DFT results

tetragonal CoRuHfSc (P4mm, #99)
functional: r²SCAN
remark: without LO-TO splitting
highest phonon wavenumber at q = 0 (without LO–TO splitting): 281 cm^-1

tetragonal AgY4 (I4/mmm, #139)
functional: PBEsol
remark: without LO-TO splitting
highest phonon wavenumber at q = 0 (without LO–TO splitting): 134 cm^-1

Ni5Si (Cmmm)
functional: PBEsol
remark: without LO-TO splitting
highest phonon wavenumber at q = 0 (without LO–TO splitting): 328 cm^-1

Tl2SeI4 (I4/mmm)
functional: PET-MAD-S 1.6 (machine-learned potential)
remark: without LO-TO splitting
highest phonon wavenumber at q = 0 (without LO–TO splitting): 141 cm^-1